Calculated properties

We ran r2SCAN meta-GGA on a neutral N vacancy in zinc-blende GaN in F-43m (N-rich) and found that its unrelaxed defect formation energy is 3.82 eV.
We ran r²SCAN with HSE06 band edges on a H interstitial defect in γ-BiB₃O₆ (at the allowed chemical potentials that minimize its formation energy) and found that its energy of formation for net charge +1 with the electron chemical potential at the VBM is -1.70 eV, its energy of formation for net charge 0 with the electron chemical potential at the VBM is 2.40 eV and its energy of formation for net charge -1 with the electron chemical potential at the VBM is 5.95 eV.
We ran HSE06 hybrid DFT on the (0 0 1) facet of orthorhombic BaNb₂O₆ in C222₁ (top layer a half-occupied layer of Ba₂O₂, then 3 O, from the bulk band edges) and found that its VBM depth below vacuum is 6.5 eV.
When the (132) surface of high-temperature V3O5 in C2/c (ending in V3O5 over V3O5) is calculated with r2SCAN meta-GGA, the tensile surface stress τ averaged over in-plane directions is 0.3 N/m.
When the (0 1 1) facet of Mn₃B₄ in Immm (top layer Mn, then Mn and B) is calculated with r2SCAN meta-GGA, the E_vac − E_F is 3.8 eV.
We ran r2SCAN meta-GGA on the (1 0 2) facet of LiCaSi₂ in Pnma (top layer Ca, then Ca and Li) and found that its outward relaxation of surface Ca atoms relative to the slab center is -0.31 Å.
We ran r²SCAN with HSE06 band edges on the Li self-interstitial in Li₄SeO₅ in C2/c (remark: further charges may be stable) and found that its number of unpaired electrons (q = +1) is 0.00 and its number of unpaired electrons (q = 0) is 1.
When Pᵢ diffusion in orthorhombic Si₂N₂O (-1 charge state) is calculated with r2SCAN meta-GGA (remark: this method missed its lab check), the activation energy for migration along [0 0 1] is 1.48 eV.